Simulation summary

According to HISS, interstitial Si near the interface of SiO2 on Si3N4 (2.3 Å into the amorphous Si3N4 from interface 1, bonded to 2 N at charge +2, bonded to 1 N + 3 Si at charge -2) (remark: one site in one model; includes a wider rearrangement of the stack; the defect moves or rebonds away from this site; not converged with the cell's size; the same calculation in HSE06 missed its lab check) has a thermodynamic transition level ε(-1/-2) relative to the valence band maximum of amorphous Si<sub>3</sub>N<sub>4</sub> of 3.77 eV.